{"formula": "Σ19 (331)[1-10] symmetric tilt grain boundary in fcc Ir", "case": "pulled perpendicular to the grain boundary at 0 K with the cross-sectional lattice fixed, 28 sites, minimum width 2.7 Å, boundaries spaced 13 Å", "xc": "DFT (r2SCAN)", "remark": "not checked against measurements", "change in the ideal tensile strength from the perfect crystal's (that being pulled the same way in its smallest cell) [%]": -28.9}